Task: estimate the r2SCAN+rVV10 result for potassium lead aluminum chloride (KPbAlCl$_{6}$) [P312, No. 149].
Answer: in-plane (ab) electron effective mass 1.1 m₀ and m$_{e}$* along c 2.9 m₀

Q: What does r²SCAN give for K$_{2}$CrO$_{3}$(SO$_{4}$) [P2$_{1}$/c, No. 14]?
A: The electron effective mass along [010] is 10 m₀ and the effective mass of electrons at an angle of 4° to the crystallographic c axis is 47 m₀.

Task: estimate the r2SCAN+U+rVV10 result for rubidium thallium vanadium chloride (Rb$_{3}$TlV$_{2}$Cl$_{9}$) [C2/m, No. 12].
Answer: m$_{e}$* (19° from [101]) 16 m₀

Q: What does r²SCAN give for LiHP2O6 [C2/c]?
A: The effective mass of electrons at an angle of 9° to the crystallographic c axis is 0.51 m₀, the electron effective mass along [010] is 0.60 m₀ and the conduction-band effective mass 9° off the bc-plane normal is 0.65 m₀.